First-principles data

PET-MAD-S 1.6 (machine-learned potential) predicts that BaRa2PbF8 (space group P4/mmm) has a K_0 of 58 GPa.

PET-OMAD-S (machine-learned potential) predicts that tetragonal ordered In0.8Al0.2P0.2Sb0.8 (space group No. 119) has a K_0 of 46 GPa.

PET-OMAD-S+D3(BJ) (machine-learned potential) gives hexagonal TiSiC2 (space group No. 186) a K_0 of 187 GPa.

DFT-r2SCAN gives tetragonal HfNi2Si2 (space group No. 139) a K_0 of 191 GPa.

DFT-PBEsol predicts that MgZn2P2 (space group P-3m1) has a K_0 of 79 GPa.

SevenNet-l3i5 (machine-learned potential) gives tetragonal ordered Ta1.5Nb0.5W (space group No. 123) a K_0 of 211 GPa.

DFT-PBEsol predicts that TiMoCSi (space group Pmm2) has a K_0 of 189 GPa.

DFT-PBEsol predicts that monoclinic MgAg2SiSe2S2 (space group No. 7) has a K_0 of 56 GPa.

MACE-MPA-0 (machine-learned potential) gives hexagonal LuInS2 (space group No. 194) a K_0 of 38 GPa.

PET-OMat-S (machine-learned potential) gives tetragonal Co2Cu2Al (space group No. 139) a K_0 of 159 GPa.

PET-OMat-S (machine-learned potential) predicts that tetragonal Ca2PtH4 (space group No. 139) has a K_0 of 52 GPa.

DFT (LDA) gives ZnPbP2 (space group I-42d) a K_0 of 71 GPa.

DFT-r2SCAN gives orthorhombic La2Au4ZnGaIn2 (space group No. 21) a K_0 of 91 GPa.

DFT-PBEsol predicts that monoclinic CaGe4O9 (space group No. 5) has a K_0 of 119 GPa.

SevenNet-0 (machine-learned potential) predicts that tetragonal Sc4P3Se (space group No. 139) has a K_0 of 87 GPa.

DFT-PBEsol gives NaInSTe (space group Cc) a K_0 of 23 GPa.